DFT results

| crystal | experiment | theory | remark | valence offset (film less substrate) [eV] | conduction offset (film less substrate) [eV] |
|---|---|---|---|---|---|
| ScAl$_{3}$N$_{4}$ (010) [wurtzite (11-20)]/rhombohedral Ga$_{2}$O$_{3}$ (01$\bar{1}$2) | - | r2SCAN+rVV10 with HSE06 band edges | - | 1.16 | 1.57 |
| cubic ZnS (110)/KAuO$_{2}$ (011) | - | r2SCAN+rVV10 with HSE06 band edges | - | 0.16 | 0.67 |
| AlInP$_{2}$ (112) [zincblende (110)]/AlGaAs$_{2}$ (100) [zincblende (110)], lattice match 3 | - | r2SCAN+rVV10 | not checked against measurements | -0.36 | 0.07 |
| Amm2 BaTiO3(010) on F-43m InP(110) | - | r2SCAN+rVV10 with HSE06 band edges | - | -3.12 | -0.99 |
| NdN (100)/ZnCr$_{2}$O$_{4}$ (100) | - | r2SCAN+rVV10 with HSE06 band edges | 4f levels left out | 1.98 | -1.78 |
| SiO$_{2}$ (100) [I$\bar{4}$2d]/Th$_{3}$P$_{4}$ (110) | - | r2SCAN+rVV10 with HSE06 band edges | - | -4.17 | 3.11 |
| P-6m2 InSe(0001) on F-43m CdS(111)A | - | r2SCAN+rVV10 with HSE06 band edges | - | -0.19 | -1.20 |
| Si (100)/Si$_{3}$Ge (110) [diamond structure (100)], lattice match 2 | the interface of Si with Si0.75Ge0.25: conduction band offset = 0 eV (in size, film, strained, on unstrained Si (y = 0), error 60 meV, in situ x-ray photoemission); the interface of Si0.75Ge0.25 with Si: valence band offset = 0.13 eV (Si0.75Ge0.25's edge is the higher) | HSE | not checked against measurements | -0.26 | 0.03 |